Within ωB97M-V/SMD//B3LYP-D4, the first transition state in the aqueous cleavage of the Si-Sb bond of SiH2(OH)-SbH2 (a cluster model of antimony-doped silicon) by F⁻ with NH4⁺ (3 further explicit waters, etchant at 1 mol/L, its parts already together, associative path; at this point: Si-F forms) (remark: the vibrations don't confirm a saddle) is found to have a Wiberg bond order (WBO) of the silicon–antimony bond to the leaving group of 0.96, a q_IAO(central Si) of 0.88 e, an intrinsic atomic orbital (IAO) charge of the departing antimony of 0.15 e and a WBI(Si–F, forming) of 0.14.